First-principles data

1. hexagonal In<sub>2</sub>Pt<sub>3</sub>Sr (space group P6/mmm): r²SCAN volumetric mass density 11.93 g/cm³, formation energy with respect to competing phases 24 meV atom⁻¹, cohesive energy of the solid 4.70 eV atom⁻¹, electronic DOS g(E<sub>F</sub>) 0.27 per eV per atom
2. monoclinic K<sub>3</sub>BP<sub>2</sub> (space group C2/c): r2SCAN+rVV10 volumetric mass density 1.86 g/cm³, formation energy with respect to competing phases -90 meV atom⁻¹, cohesive energy of the solid 3.24 eV atom⁻¹; vs lab value: K3BP2 (monoclinic): density = 1.802 g/cm³ (single crystal, X-ray density)
3. Ba2Bi (space group I4/mmm): GGA-PBEsol volumetric mass density 6.23 g/cm³, electronic DOS g(E<sub>F</sub>) 0.71 per eV per atom
4. Mg4HgO5 (space group R-3m): r²SCAN volumetric mass density 5.86 g/cm³, cohesive energy of the solid 4.59 eV atom⁻¹
5. cubic HgNaSb (space group F-43m): r²SCAN volumetric mass density 6.86 g/cm³, formation energy with respect to competing phases 67 meV atom⁻¹, cohesive energy of the solid 1.65 eV atom⁻¹, electronic DOS g(E<sub>F</sub>) 0.02 per eV per atom
6. orthorhombic TiPO<sub>3</sub>N (space group Ama2): r2SCAN+D4 volumetric mass density 3.64 g/cm³, formation energy with respect to competing phases 22 meV atom⁻¹
7. rhombohedral Th<sub>2</sub>Y<sub>2</sub>SbAs<sub>3</sub> (space group R-3m): r²SCAN volumetric mass density 7.55 g/cm³, formation energy with respect to competing phases 15 meV atom⁻¹, cohesive energy of the solid 5.51 eV atom⁻¹, electronic DOS g(E<sub>F</sub>) 0.35 per eV per atom
8. trigonal Cs<sub>3</sub>Sb<sub>2</sub>Cl<sub>9</sub> (space group P-3m1): r2SCAN+rVV10 volumetric mass density 3.55 g/cm³, formation energy with respect to competing phases -17 meV atom⁻¹, cohesive energy of the solid 3.13 eV atom⁻¹
9. Rh5Sn7 (space group I4mm): r²SCAN volumetric mass density 9.46 g/cm³, formation energy with respect to competing phases -6 meV atom⁻¹, cohesive energy of the solid 4.62 eV atom⁻¹, electronic DOS g(E<sub>F</sub>) 0.35 per eV per atom
10. cubic KIO<sub>3</sub> (space group I23): r²SCAN volumetric mass density 4.00 g/cm³, formation energy with respect to competing phases 8 meV atom⁻¹, cohesive energy of the solid 3.11 eV atom⁻¹; vs lab value: KIO3 (P1): density = 3.89 g/cm³ (298 K)
11. orthorhombic ScCdKTe<sub>3</sub> (space group Cmmm): r²SCAN volumetric mass density 4.70 g/cm³, cohesive energy of the solid 3.24 eV atom⁻¹
12. CaCu5-type Fe<sub>5</sub>Y: r²SCAN volumetric mass density 6.80 g/cm³, cohesive energy of the solid 4.57 eV atom⁻¹, electronic DOS g(E<sub>F</sub>) 0.806 per eV per atom
13. ScAlO3 (space group P63/mmc): r²SCAN volumetric mass density 3.85 g/cm³, formation energy with respect to competing phases 23 meV atom⁻¹, cohesive energy of the solid 6.79 eV atom⁻¹; vs lab value: ScAlO3 (perovskite, Pnma): density = 4.28 g/cm³
14. orthorhombic TaBeNaO<sub>4</sub> (space group Pnma): GGA-PBEsol volumetric mass density 5.52 g/cm³
15. cubic FeMoTa<sub>2</sub> (space group Fm-3m): r²SCAN volumetric mass density 13.81 g/cm³, formation energy with respect to competing phases 53 meV atom⁻¹, cohesive energy of the solid 6.64 eV atom⁻¹, electronic DOS g(E<sub>F</sub>) 0.38 per eV per atom
16. monoclinic HfK<sub>2</sub>F<sub>6</sub> (space group C2/c): r²SCAN volumetric mass density 4.80 g/cm³, formation energy with respect to competing phases -12 meV atom⁻¹, cohesive energy of the solid 5.19 eV atom⁻¹; vs lab value: density = 4.76 g/cm³
17. tetragonal Rh2UO6 (space group P42/mnm, No. 136): r²SCAN volumetric mass density 8.43 g/cm³, formation energy with respect to competing phases -43 meV atom⁻¹, cohesive energy of the solid 5.70 eV atom⁻¹
18. K2NiF4-type ZrBa<sub>2</sub>O<sub>4</sub>: r²SCAN volumetric mass density 6.02 g/cm³, formation energy with respect to competing phases -9 meV atom⁻¹, cohesive energy of the solid 6.40 eV atom⁻¹
19. hexagonal GaPdZr (space group P-62m): r²SCAN volumetric mass density 8.49 g/cm³, formation energy with respect to competing phases 25 meV atom⁻¹, cohesive energy of the solid 5.00 eV atom⁻¹, electronic DOS g(E<sub>F</sub>) 0.29 per eV per atom
20. LiTe2Cl3 (space group C2/m): r2SCAN+D4 volumetric mass density 3.49 g/cm³, formation energy with respect to competing phases 87 meV atom⁻¹
21. layered perovskite Ti<sub>2</sub>Ca<sub>3</sub>O<sub>7</sub>: r²SCAN volumetric mass density 3.81 g/cm³, formation energy with respect to competing phases 11 meV atom⁻¹, cohesive energy of the solid 6.36 eV atom⁻¹; vs lab value: density = 3.75 g/cm³ (annealed at 1200 C)
22. rhombohedral NbYCa<sub>2</sub>O<sub>6</sub> (space group R3): GGA-PBEsol volumetric mass density 4.48 g/cm³
23. cubic SnRuTi<sub>2</sub> (space group Fm-3m): GGA-PBE volumetric mass density 7.74 g/cm³, formation energy with respect to competing phases 324 meV atom⁻¹, cohesive energy of the solid 5.35 eV atom⁻¹, electronic DOS g(E<sub>F</sub>) 1.96 per eV per atom
24. LiAlSn2Sb4 (space group I-4): r2SCAN+rVV10 volumetric mass density 4.95 g/cm³, formation energy with respect to competing phases 44 meV atom⁻¹, cohesive energy of the solid 3.08 eV atom⁻¹